Computed values

When the (100) InSbS surface (space group C2/m) is calculated with r2SCAN+rVV10, the ionization energy is 5.38 eV.